Simulation summary

Crystal; Symmetry; Theory; Remark; Highest optical phonon frequency at Γ [cm-1]
Cd7Sn2; #162; MACE-MPA-0 (machine-learned potential); without LO-TO splitting; 110